When the band of the Ga-O stretch of OH bonded to two Ga (mixed with the In-O stretch of OH bonded to Ga and In; the lower in wavenumber of 2 such; one mode per cell) at the reacting site after the step O-GaMe2* + H2O → O-GaMe(OH)* + CH4 (earlier: GaMe3 binds at O-H and loses Me as CH4) on amorphous InGaZnO₄ with a surface OH density of 6.9 nm⁻² (1.2 nm² supercell) is calculated with r²SCAN+rVV10 (remark: one small patch, and a learned potential made the glass; the product may have lower forms), the ⟨d⟩ of the stretching bonds is 1.991 Å and the k∥ (Cartesian, interatomic, along the bond) is 5.6 eV/Å².